Simulation summary

| formula | case | functional | remark | result |
|---|---|---|---|---|
| Ru(0001), with a quarter layer of O in hcp hollows (2×2) | surface Ru atom (bonded to H and 9 Ru; 1.2 Å below the adsorbate-free surface's top heavy atom; one of 2 alike) beside intact adsorbed Ta(NMe2)5, coverage 0.99 per nm² | r2SCAN ΔSCF on r2SCAN+rVV10 geometries | its lab check passed, but had no case like this | BE(Ru 3d5/2) relative to the Fermi edge with single-line experimental calibration 279.56 eV; Ru 3d5/2 CLS relative to the substrate component -0.44 eV; Ru 3d5/2 core-level shift excluding final-state screening, relative to the same line of the substrate -0.42 eV; final-state contribution to the Ru 3d5/2 core-level shift relative to the substrate peak -0.02 eV |
| bare RuAl(110) | surface Ru atom (bonded to H, 6 Al and 4 Ru, and to C and Ru of the adsorbate; 0.1 Å above the adsorbate-free surface's top heavy atom) beside intact adsorbed Ru(EtCp)2, coverage 1.00 per nm² | PBEsol ΔSCF on r2SCAN+rVV10 geometries | its lab check passed, but had no case like this; partly dissociated, with a bond stretched by over 18%; its calibration, in a metal, may not carry over; at best metastable, as a reacted form is lower | BE(Ru 3d5/2) relative to the Fermi edge with single-line experimental calibration 278.97 eV |